Simulation summary

We ran DFT-r2SCAN on YAl2 [Cmmm] and found that its mass per unit volume is 3.80 g/cm3, its decomposition energy ΔEd (compound minus competing phases) is 188 meV atom⁻¹, its cohesive energy is 4.16 eV atom⁻¹ and its total density of states (TDOS) at EF is 0.51 per eV per atom. Experiment gives YAl2 (Fd-3m) a density of 3.933 g/cm³ (X-ray density).